{"compound": "manganese cobalt boride MnCoB", "space_group": "Pmma, #51", "method": "r2SCAN meta-GGA", "density [g/cm³]": 7.45, "energy above competing phases [meV/atom]": -42, "cohesive energy [eV/atom]": 5.09, "states at Fermi level [per eV per atom]": 0.34}
{"compound": "manganese titanium technetium oxide Mn2TiTcO6", "space_group": "R3, #146", "method": "r2SCAN+U", "density [g/cm³]": 5.26, "energy above competing phases [meV/atom]": -1}
{"compound": "silane", "space_group": "I-43m, #217", "method": "r2SCAN+D3", "energy of formation [eV/atom]": 0.0}
{"compound": "iron gallium arsenide Fe3GaAs", "space_group": "P-6m2, #187", "method": "r2SCAN meta-GGA", "energy of formation [eV/atom]": 0.1}